DFT results

When LuSi on Si(001), with segregated Ge is calculated with DFT-r2SCAN, the specific interface energy γi is 1.10 J/m².